Computed values

crystal  space group  case  method  remark  result
ordered Ge1.5Sn1.5N4  C2  -  r2SCAN meta-GGA  -  hole conductivity effective mass (directional harmonic mean) 1.527 m_0
N2OTi2  Cmc21  -  DFT (PBE)  doubtful  hole conductivity effective mass (directional harmonic mean) 1.833 m_0
ordered InSe0.75S0.25  Cm  -  TPSS  -  hole conductivity effective mass (directional harmonic mean) 0.223 m_0
1T-HfS2  P-3m1  sheet, 3 ML  DFT-LDA  -  hole conductivity effective mass (directional harmonic mean) 0.252 m_0
Cl4H2Mg3  I4/mmm  -  DFT (PBEsol)  -  hole conductivity effective mass (directional harmonic mean) 0.876 m_0; Hill-averaged shear modulus GH 15.13 GPa; Young's modulus E in the Hill approximation 38.19 GPa; single-crystal elastic constant C11 54.93 GPa; single-crystal elastic constant C12 20.43 GPa
InAlO3  R3  -  r2SCAN meta-GGA  doubtful  hole conductivity effective mass (directional harmonic mean) 2.624 m_0
Hf2MoWO10 (hafnium molybdenum tungsten oxide)  Pm  -  DFT (PBEsol)  doubtful  hole conductivity effective mass (directional harmonic mean) 2.538 m_0
Mg6As2PBr3  R32  -  TPSS  -  hole conductivity effective mass (directional harmonic mean) 0.546 m_0; mixing enthalpy with respect to P-6m2 Mg2PBr and P-6m2 Mg2AsBr -1.060 meV atom⁻¹